- Li₄SO₃ (P3m1): DFT-PBE energy of formation -1.23 eV per atom
- Sn₃In (I4/mmm): DFT-PBEsol energy of formation -0.01 eV per atom
- Ga₃ScO₆ (R3): MACE-MPA-0 (machine-learned potential) energy of formation -2.38 eV per atom
- W₂NbCN₂ (P6̄m2): DFT (LDA) energy of formation -0.85 eV per atom